DFT-PBEsol gives randomly distributed substitutional Pt on Ru sites in Ru (P63/mmc) (12.0 defects per 100 lattice sites) a typical Pt–Pt nearest-neighbor distance of 2.71 angstrom, a typical nearest-neighbor distance from Pt to Ru of 2.64 angstrom and a typical Ru–Ru nearest-neighbor distance of 2.61 angstrom.